With r2SCAN meta-GGA, we obtain for an In atom (neighbours O at 2.06, 2.09, 2.09 and 2.13 Å; nearest metal Zn at 3.20 Å; 2.48 Å from the defect) at an O vacancy (charge +2; the missing O was bonded to 1 In, 1 Ga and 1 Zn; nearest metals Zn at 2.1 Å, Ga at 2.4 Å, In at 2.5 Å, In at 3.0 Å and Zn at 3.0 Å) in amorphous In-Ga-Zn oxide (In:Ga:Zn = 4:2:3) (remark: such values missed their lab check, which had only other elements; a learned potential made the glass) a C_Q(¹¹⁵In) of 166 MHz and a quadrupolar asymmetry of 0.55.